Q: What does DFT-PBEsol give for the (100) surface of HfTiN2 [C2/m] (13.9 Å film)?
A: The surface formation energy is 2.91 J m-2.

Q: What does MACE-MPA-0 (machine-learned potential) give for double perovskite BYNO(110) surface (5.9 Å thick film)?
A: The surface formation energy is 1.17 J m-2.

Task: estimate the r2SCAN-L result for the (10-10) surface of Au5Cu [P-62m] (12.7 Å film) (remark: doubtful: it includes the strain energy of another functional's geometry).
Answer: surface formation energy 0.91 J m-2

Task: estimate the r2SCAN+rVV10 result for a (110)-oriented surface of iron disilicide (FeSi2) [Fm-3m] (9.4 Å thick film) (remark: doubtful: it includes the strain energy of another functional's geometry).
Answer: surface formation energy 1.91 J m-2

Task: estimate the HISS result for the (10-10) surface of Ti3Cu4Si2 [P-62m] (20.9 Å film) (remark: doubtful: it includes the strain energy of another functional's geometry).
Answer: surface formation energy 2.44 J m-2

Q: What does PBEsol+U give for a (001)-oriented surface of CuBiO3 (copper bismuth oxide) [P21/c] (16.7 Å thick film) (remark: doubtful: it includes the strain energy of another functional's geometry)?
A: The surface formation energy is 0.50 J m-2.

Q: What does SevenNet-l3i5 (machine-learned potential) give for a (110)-oriented surface of Fe-Pd-Ni compound Fe4PdNi5 [Pmmm] (4.1 Å thick film)?
A: The surface formation energy is 1.55 J m-2.

Q: What does DFT-HSE06 give for a (010)-oriented surface of Au-Ag-In compound Au5Ag4In2 [Pbam] (9.3 Å thick film) (remark: doubtful: it includes the strain energy of another functional's geometry)?
A: The surface formation energy is 0.75 J m-2.

Q: What does DFT (LDA) give for B5PAs3Sb(11-20) surface [R3m] (6.8 Å thick film) (remark: doubtful: it includes the strain energy of another functional's geometry)?
A: The surface formation energy is 1.61 J m-2.

Task: estimate the HSE12s result for a (010)-oriented surface of La-Co-Zn compound LaCo2Zn5 [Immm] (3.6 Å thick film) (remark: doubtful: it includes the strain energy of another functional's geometry).
Answer: surface formation energy 1.16 J m-2

Task: estimate the DFT-HSE06 result for Mo4InGeC2(11-20) surface [P-6m2] (6.2 Å thick film) (remark: doubtful: it includes the strain energy of another functional's geometry).
Answer: surface formation energy 2.23 J m-2

Task: estimate the DFT-PBEsol result for a (10-10)-oriented surface of Sc3GaO (scandium gallium oxide) [P63/mmc] (10.5 Å thick film).
Answer: surface formation energy 1.39 J m-2

Q: What does DFT-r2SCAN give for a (110)-oriented surface of Ti-Ni compound Ti5Ni3 [P4/mmm] (10.5 Å thick film)?
A: The surface formation energy is 1.98 J m-2.

Q: What does MACE-MPA-0 (machine-learned potential) give for ordered Hf0.5Ti1.5Mn(101) surface [P4/mmm] (11.4 Å thick film)?
A: The surface formation energy is 1.98 J m-2.

Q: What does HSEsol give for BaO6Br2(110) surface [C2/c] (12.3 Å thick film) (remark: doubtful: it includes the strain energy of another functional's geometry)?
A: The surface formation energy is 0.26 J m-2.

Q: What does HSEsol give for a (110)-oriented surface of Mo-Pt compound MoPt [Pmma] (8.1 Å thick film) (remark: doubtful: it includes the strain energy of another functional's geometry)?
A: The surface formation energy is 3.32 J m-2.

Task: estimate the DFT-HSE06 result for a (010)-oriented surface of TiW2NbO8 (titanium tungsten niobium oxide) [Cmm2] (10.3 Å thick film) (remark: doubtful: it includes the strain energy of another functional's geometry).
Answer: surface formation energy 1.31 J m-2

Q: What does r2SCAN+SOC give for a (100)-oriented surface of europium dicarbide (EuC2) [I4/mmm] (5.7 Å thick film) (remark: doubtful: it includes the strain energy of another functional's geometry)?
A: The surface formation energy is 1.19 J m-2.

Task: estimate the DFT (LDA) result for Pd2Te2SeS(100) surface [P21] (6.1 Å thick film) (remark: doubtful: it includes the strain energy of another functional's geometry).
Answer: surface formation energy 0.40 J m-2

Q: What does HSE12s give for the (10-10) surface of NbV2 [P63/mmc] (8.7 Å film) (remark: doubtful: it includes the strain energy of another functional's geometry)?
A: The surface formation energy is 2.86 J m-2.

Q: What does PET-OMat-S (machine-learned potential) give for Cu3Au-type MgPt3(111) surface (9.0 Å thick film)?
A: The surface formation energy is 1.39 J m-2.

Task: estimate the DFT-PBEsol result for a (010)-oriented surface of Rb2NaMnO4 (rubidium sodium manganese oxide) [P21/m] (11.9 Å thick film).
Answer: surface formation energy 0.35 J m-2

Task: estimate the HISS result for a (11-20)-oriented surface of Ba-Sr-Zn-Ga compound Ba2SrZn2Ga2 [R-3m] (4.5 Å thick film) (remark: doubtful: it includes the strain energy of another functional's geometry).
Answer: surface formation energy 0.53 J m-2

Q: What does HSE12s give for a (001)-oriented surface of Mn-Pt-Cu compound MnPt3Cu [Cmcm] (7.7 Å thick film) (remark: not the ground state; doubtful: it includes the strain energy of another functional's geometry)?
A: The surface formation energy is 1.78 J m-2.